Compound  Symmetry  Functional  Remark  Result
Ag<sub>2</sub>HgF<sub>8</sub>  No. 124  r²SCAN  -  formation energy -1.3 eV per atom
Zr<sub>6</sub>MnSi<sub>2</sub>  No. 189  r²SCAN  metallic, and in good metals electrons carry most of the heat  bulk over shear modulus 2.01; longitudinal sound speed 5.47 km/s; transverse sound speed 3.00 km/s; mean sound speed 3.34 km/s; Debye temperature 368 K; minimum lattice thermal conductivity 0.87 W/(m K)
CaLa<sub>5</sub>Zn<sub>4</sub>  No. 123  r²SCAN  -  bulk modulus 36 GPa
Fr<sub>3</sub>K(SeO<sub>3</sub>)<sub>2</sub>  No. 164  r²SCAN  -  electron density of states mass 9.5 m_e; effective density of conduction states at 300 K 7.4e+20 per cm³; distance to the next conduction band 0.00 eV; hole mass 5.5 m_e; hole density of states mass 16 m_e; effective density of valence states at 300 K 1.6e+21 per cm³
Hf5Ge3P  P63/mcm  r²SCAN  -  states at Fermi level with spin-orbit coupling 0.36 per eV per atom
α-strontium cyanamide  No. 62  r²SCAN  -  gap slope with pressure 65.8 meV/GPa; calculated gap slope with log volume -3.71 eV; calculated least direct gap slope with log volume -5.00 eV; hydrostatic bulk modulus 56.4 GPa
Ti7S12  P-1  r²SCAN  -  mean Bader basin volume (Ti) 9.0 Å³; mean Bader basin volume (S) 24.1 Å³
Sc<sub>4</sub>BBi<sub>2</sub>  No. 139  r²SCAN  metallic, and in good metals electrons carry most of the heat  bulk over shear modulus 1.70; longitudinal sound speed 4.42 km/s; transverse sound speed 2.54 km/s; mean sound speed 2.82 km/s; Debye temperature 296 K; minimum lattice thermal conductivity 0.66 W/(m K)
KPbCoBr<sub>5</sub>  No. 15  r2SCAN+U+rVV10  -  sizes of spin moments (with spin-orbit coupling, Co) 2.61 μB
K4CoP2S8  P-1  r2SCAN+rVV10  -  electron mass (at 9° from [10−1]) 5.0 m_e; electron mass (at 22° from [1−11]) 9.8 m_e; electron mass (at 25° from [111]) 25 m_e
CrPt<sub>4</sub>CuGa<sub>2</sub>  No. 123  r²SCAN  -  mean Bader basin volume (Cr) 9.8 Å³; mean Bader basin volume (Pt) 18.2 Å³; mean Bader basin volume (Cu) 10.3 Å³; mean Bader basin volume (Ga) 10.8 Å³
Y<sub>4</sub>NiRh  No. 15  r²SCAN  -  width of hyperbolic range 0.00 eV; mean interband ε2 from 800 to 2500 nm 36
Fe3O2F2  Pmma  r2SCAN+U  -  formation energy -1.9 eV per atom
C<sub>34</sub>H<sub>42</sub>Cl<sub>2</sub>N<sub>2</sub>  No. 2  r2SCAN+rVV10  -  bulk modulus 12 GPa
PdCu<sub>4</sub>Ag  No. 216  r²SCAN  -  states at the Fermi level per eV per atom of its element (Pd 4d) 0.39; states at the Fermi level per eV per atom of its element (Cu 3d) 0.11; states at the Fermi level per eV per atom of its element (Ag 4d) 0.081
TaNb<sub>2</sub>Te<sub>6</sub>  No. 8  r2SCAN+rVV10  -  mean Bader basin volume (Ta) 15.6 Å³; mean Bader basin volume (Nb) 15.7 Å³; mean Bader basin volume (Te) 32.2 Å³